Simulation summary

According to DFT (r2SCAN), an interstitial H atom in rhombohedral Zn<sub>5</sub>InTe<sub>6</sub> [R3m] has a binding energy of one added H atom of -0.74 eV and a volume that one added H atom takes up of 11.0 Å³.
At the r2SCAN+rVV10 level, trigonal ErScBi<sub>2</sub> [P-3m1] shows a bulk modulus of 63 GPa.
According to DFT (PBEsol), cubic Ti<sub>2</sub>PdSn [Fm-3m] has a volume of 17 Å³/atom.
According to DFT (r2SCAN), Ca4YO4N [I4/m] has a bulk modulus of 122 GPa.
At the r2SCAN+rVV10 level, triclinic RuP<sub>4</sub>O<sub>11</sub> [P-1] shows a density of 3.28 g/cm³ and a cohesive energy of 5.23 eV/atom.
According to hybrid DFT (HSE06), CaBi2O4 [P42/mbc] has a theoretical least direct gap of 3.76 eV.
When K2Se (CaF2 structure (C1), Fm-3m) is measured, the formation enthalpy is -373 kJ/mol (298 K). According to hybrid DFT (HSE06), orthorhombic K<sub>2</sub>Se [Pnma] has a formation energy of -1.2 eV/atom.
At the DFT (r2SCAN) level, K2In2Se3 [C2/c] (no spin) shows a volume of 35 Å³/atom.
According to a learned potential, on slabs that it relaxed and DFT didn't, Li4Ba2Cu11 [P-3m1] has a mean surface energy of the equilibrium shape, from slabs that a learned potential relaxed and DFT didn't of 0.46 J/m², a share of the equilibrium shape on its main form of face, from slabs that a learned potential relaxed and DFT didn't of 67 %, a flatness of the equilibrium shape, from slabs that a learned potential relaxed and DFT didn't of 3.84, an elongation of the equilibrium shape, from slabs that a learned potential relaxed and DFT didn't of 1 and a sphericity of the equilibrium shape, from slabs that a learned potential relaxed and DFT didn't of 0.69.
According to HSEsol, Li3Ca2PN4 [C2/m] has a theoretical band gap of 3.1 eV.
At the DFT (r2SCAN) level, Y3N5 [P4/mmm] shows a mean surface energy of the equilibrium shape of 0.35 J/m², a share of the equilibrium shape on its main form of face of 73 %, a flatness of the equilibrium shape of 5.53, an elongation of the equilibrium shape of 1, a sphericity of the equilibrium shape of 0.57 and a formation energy of a 5 nm particle of -1.243 eV per atom.
At the DFT (r2SCAN) level, rhombohedral BaPbZr<sub>2</sub>O<sub>6</sub> [R3] shows a volume of 15 Å³/atom.
At the DFT (r2SCAN) level, the (331) surface plane of cubic Pb<sub>2</sub>Lu<sub>2</sub>O<sub>7</sub> [Fd-3m] (remark: may be polar) shows a surface energy of 1.0 J/m2.
According to r2SCAN+U+rVV10, orthorhombic CaCu<sub>4</sub>O<sub>5</sub> [Pmmn] has a net magnetic moment of 0.0 μB/atom.
At the DFT (r2SCAN) level, hexagonal Zr<sub>6</sub>Sn<sub>3</sub>C<sub>4</sub> [P6<sub>3</sub>/mmc] shows a theoretical band gap of 0.0 eV.
At the DFT (r2SCAN) level, the (103) surface plane of tetragonal ZnTaSbO<sub>6</sub> [P4<sub>2</sub>nm] shows a surface energy of 1.4 J/m2.